GLLB-SC gives SrHfO3 (Pm-3m) (at 20 GPa) an electron band mass of 0.52 mₑ.

SevenNet-0 (machine-learned potential) gives Ag2 I3 K1 (Cmcm, No. 63) a minimum optical phonon frequency ω_min at the Γ point (imaginary modes negative) of 20.32 1/cm.